Ru2ZnGe (Fm-3m) by r2SCAN => number of electrons in occupied 4d states per Ru atom 7.7, occupied Ru 4d band center relative to the Fermi level -2.18 eV, number of electrons in occupied 3d states per Zn atom 9.9, occupied Zn 3d band center relative to the Fermi level -7.29 eV, number of electrons in occupied 4s states per Ge atom 1.3, occupied Ge 4s band center relative to the Fermi level -9.72 eV